First-principles data

At the r2SCAN shifted to the HSE06 gap level, RbK2CmV2O8 (P-3m1) shows an energy at which direct absorption first reaches 1 per micrometre of 4.77 eV, a calculated excess of the optical onset over the energy gap of 0.21 eV, an energy at which direct absorption first reaches 10 per micrometre of 4.92 eV, an α at 589 nm (direct transitions only) of 0.00 per μm and an ideal PCE at 0.5 μm absorber thickness (direct transitions only) of 0.0 %.